Calculations on Na2ThAs2 [P-3m1] with PBEsol yield a heat of formation of -0.8 eV atom⁻¹.
Calculations on FrAgCu2Se2 [C2/m] with TM yield a heat of formation of -0.3 eV atom⁻¹.
With r2SCAN+rVV10, we obtain for VSnO2 [R-3m] a heat of formation of -1.9 eV atom⁻¹.
Calculations on CsIn4I5 [I4/m] with SG4 (remark: doubtful: it includes the strain energy of another functional's geometry) yield a heat of formation of -0.6 eV atom⁻¹.